When ordered Al₀.₇₅Ga₀.₂₅Sb (P-43m) is calculated with DFT (LDA), the Vickers hardness (empirical estimate) is 4.956 GPa, the longitudinal speed of sound in a polycrystal is 4.626 km/s, the transverse speed of sound in a polycrystal is 2.646 km/s and the elastic Debye temperature is 287.4 K.